{"compound": "Fe4 N3", "space_group": "I4/mmm, no. 139", "method": "SevenNet-l3i5 (machine-learned potential)", "lowest q = 0 optical phonon frequency ν_opt (minus sign if imaginary) [cm⁻¹]": -108.7}
{"compound": "Ni3 P2", "space_group": "P-4m2, no. 115", "method": "MS0", "remark": "doubtful: it includes the strain energy of another functional's geometry", "heat of formation [eV/atom]": -0.3}
{"compound": "CoTeCl", "space_group": "C2/m", "method": "r2SCAN+rVV10", "remark": "doubtful", "harmonic average of the effective mass of holes over crystal directions [m_e]": 2.584}
{"compound": "Ga1 P2 Zr6", "space_group": "P-62m, no. 189", "system": "-1.5% isotropic strain within the (0001) plane", "method": "DFT (r2SCAN)", "atomic volume [Å³/atom]": 19}
{"compound": "Cs1 Cu1 In1 Se2", "space_group": "Cmme, no. 67", "method": "MACE-MPA-0 (machine-learned potential)", "remark": "doubtful: it relaxed to a cell whose proportions differ from the given one's by over 8%", "heat of formation [eV/atom]": -0.4}
{"compound": "Cl6 Cr1 Mg1 Rb1", "space_group": "P312, no. 149", "method": "DFT-LDA", "net magnetic moment μ [μB per atom]": 0.3}
{"compound": "ordered VSi0.5Ge0.5", "space_group": "Pmc2_1, no. 26", "method": "DFT (r2SCAN)", "D(E) averaged from about 0.2 eV below to about 0.2 eV above EF [states/eV per atom]": 0.270, "spin polarisation of the electronic states near the Fermi level [%]": 4.15, "largest atomic spin magnetic moment [Bohr magnetons]": 1.024}
{"compound": "F5 Ga1 Ge1", "space_group": "C2/c, no. 15", "method": "HSE06+BSE", "median optical transition energy [eV]": 7.476}
{"compound": "O6 Sc1 Y3", "space_group": "R-3, no. 148", "system": "+2.25% isotropic strain within the (10-10) plane", "method": "DFT (r2SCAN)", "total energy per atom referenced to zero strain [meV/atom]": 11.18, "average in-plane stress (tensile positive) [GPa]": 5.745}
{"compound": "Al2 Dy6 O1", "space_group": "Fm-3m, no. 225", "method": "MACE-MPA-0 (machine-learned potential)", "compression modulus [GPa]": 67}
{"compound": "Cr1 Ta7", "space_group": "I4/mmm, no. 139", "system": "lattice parameters set to V7Cr values", "method": "MACE-MPA-0 (machine-learned potential)", "elastic modulus C44 [GPa]": 86.01, "Poisson's ratio (Voigt–Reuss–Hill average)": 0.459, "polycrystalline longitudinal sound velocity [km s⁻¹]": 5.543, "polycrystalline shear wave velocity [km s⁻¹]": 1.519, "elastic Debye temperature θD [K]": 219.3}
{"compound": "Pt1 Si8 Zr7", "space_group": "Cm, no. 8", "method": "PET-OMAD-S (machine-learned potential)", "heat of formation [eV/atom]": -0.9}
{"compound": "C1 Ge4 Si1", "space_group": "P3m1, no. 156", "system": "-3% isotropic strain within the (0001) plane", "method": "DFT-LDA", "D(E) averaged from about 0.2 eV below to about 0.2 eV above EF [states/eV per atom]": 0.197}
{"compound": "Cd4 Ge2 La2 Rh1", "space_group": "I4/mmm, no. 139", "method": "DFT (PBEsol)", "remark": "without LO-TO splitting", "highest Γ-point phonon frequency [cm⁻¹]": 200}
{"compound": "Cd1 Cu2 O4", "space_group": "I4_1/a, no. 88", "system": "+1.5% isotropic strain within the (001) plane", "method": "SCAN0", "calculated band gap Eg [eV]": 2.7}
{"compound": "C2 Fe1 Zr1", "space_group": "P4/nmm, no. 129", "method": "OFR2", "calculated band gap Eg [eV]": 0.0}